DFT results

CrFeB$_2$ (I4$_1$md), uniaxial strain ∥ [110]: +1% by SevenNet-l3i5 (machine-learned potential) → ΔE vs. the undeformed cell 0.904 meV per atom, uniaxial stress (+ tensile, − compressive) 3.475 GPa
21R-SiC (R3m), +2.25% shear strain between [0001] and [1-100] by PET-OMAD-S (machine-learned potential) → ΔE vs. the undeformed cell 2.534 meV per atom, τ 3.456 GPa
ordered LiGa$_{0.5}$Al$_{0.5}$O$_2$ (C222$_1$), (001) biaxial strain, ε$_∥$ = +2%, ε$_⊥$ = 0 by SevenNet-0+D3(BJ) (machine-learned potential) → ΔE vs. the undeformed cell 5.115 meV per atom, ⟨σ$_∥$⟩ (tension positive) 3.638 GPa
PbSnTe$_2$ (P4/mmm), uniaxial strain ∥ [001]: +0.8% by PET-OMat-S (machine-learned potential) → ΔE vs. the undeformed cell 0.651 meV per atom, uniaxial stress (+ tensile, − compressive) 0.739 GPa
monoclinic tungsten(VI) oxide (P2$_1$/c), (001) biaxial strain, ε = +3% by PBE → ΔE vs. the undeformed cell 5.251 meV per atom, ⟨σ$_∥$⟩ (tension positive) 2.401 GPa
zincblende gallium antimonide, uniaxial strain ∥ [001]: +2% by MACE-MPA-0 (machine-learned potential) → ΔE vs. the undeformed cell 1.555 meV per atom, uniaxial stress (+ tensile, − compressive) 0.856 GPa
Hf$_2$ZrNbO$_8$ (Pmm2), (001) biaxial strain, ε = +2% by PET-OMat-S (machine-learned potential) → ΔE vs. the undeformed cell 14.61 meV per atom, ⟨σ$_∥$⟩ (tension positive) 10.12 GPa
PtPdSe2S2 (P21), +3% uniaxial strain along [100] by rev-vdW-DF2 → ΔE vs. the undeformed cell 8.045 meV per atom, uniaxial stress (+ tensile, − compressive) 4.002 GPa